First-principles data

With r2SCAN+D3(BJ), we obtain for SnF$_2$Br$_2$ (space group Cmmm, No. 65) (-2.4% isotropic strain within the (010) plane) a calculated lowest direct bandgap of 1.953 eV.
With HSE06, we obtain for YIn$_3$N$_4$ (space group Pm$\bar{3}$m, No. 221) (remark: doubtful: the step to a band edge, which was taken from another method's bands, may not hold here) a calculated lowest direct bandgap of 0.710 eV.
Calculations on ordered W$_{0.25}$Mo$_{0.75}$S$_2$ (space group Cm, No. 8) (uniaxial ε_[010] = +2%, ε$_⊥$ = 0) with PBE+D3(BJ) yield a calculated lowest direct bandgap of 1.266 eV.
Measurements on unstrained SiC (cubic, F-43m) find a smallest direct gap of 6.0 eV (300 K). Calculations on β-carborundum (-0.5% uniaxial strain parallel to [001]) with GW (G0W0 from LDA) yield a calculated lowest direct bandgap of 5.617 eV.